{"compound": "β-Si₃N₄(0001) substrate with reactive-site densities of 6.0 NH₂/nm² and 6.0 NH/nm²", "system": "reaction N-SiHCl2* + NH2 → N-SiCl2(NH2)* + H (ligand's substitution by a radical; following N-H* + SiHCl3 → N-SiHCl2* + HCl; the grafted Si is bonded to one NH of the surface), surface cell area 1.50 nm²", "method": "HSE06-D3(BJ)//r2SCAN+rVV10", "remark": "not checked against measurements", "reaction energy with both reactants and products at infinite separation [eV]": -0.87}